First-principles data

4H-SiC, interstitial silicon (Si_i), 4H polytype, q = -1, S = 1/2, ~C1 by HSE (remark: this charge is never the stable one) -> net spin on all the C atoms 0.34 electrons, net spin on all the Si atoms 0.66 electrons